Computed values

compound & system & method & remark & result \\
\hline
bare AlN(10-10) & surface Al atom (bonded to 3 N, and to Cl of the adsorbate; 0.1 Å above the adsorbate-free surface's top heavy atom) beside reacted Cl2 (split into Cl (on Al) and Cl (on N)), coverage 1.08 per nm² & HSE06 ΔSCF on r²SCAN+rVV10 geometries & its lab check passed, but had no case like this; other products may be lower & Al 2p3/2 core-level shift with respect to the substrate line 1.12 eV \\
hydroxyl-covered α-Al$_{2}$O$_{3}$(0001) bearing 5.1 bridging and 5.1 terminal OH per nm² & surface Al atom (bonded to 4 O, and to N of the adsorbate; 1.6 Å below the adsorbate-free surface's top heavy atom) beside intact adsorbed aniline, coverage 0.73 per nm² & r²SCAN ΔSCF on r²SCAN+rVV10 geometries & at best metastable, as a reacted form is lower; a bond of the surface opens & Al 2p3/2 core-level shift with respect to the substrate line 0.54 eV; ΔBE_initial(Al 2p3/2) vs. substrate peak 0.32 eV; final-state term of ΔE$_{B}$(Al 2p3/2) relative to the substrate peak 0.22 eV \\
hydroxylated anatase TiO$_{2}$(001) at a terminal OH coverage of 4.7 nm⁻² & Al atom (in AlCl2; bonded to 2 Cl, and to 2 O of the surface) of the adsorbed product of the step O-H* + AlCl3 → O-AlCl2* + HCl, coverage 0.78 per nm² & HSE06 ΔSCF on r²SCAN+rVV10 geometries & not checked against measurements; the real surface's full reconstruction is left out; the product may have lower forms & Al 2p3/2 CLS relative to Al coordinated to 3 Cl in an isolated AlCl$_{3}$ molecule -2.74 eV \\